Calculated properties

monoclinic AgCsPSe3 [#14], neutral Se monovacancy (V_{Se}) (site 2 of 3), 24-atom cell by DFT-r2SCAN => maximum change in position of a host atom 0.681 Å
cubic AlBaBiO6Pb [#216] by DFT-PBEsol => volume per atom 13.0 Å3/atom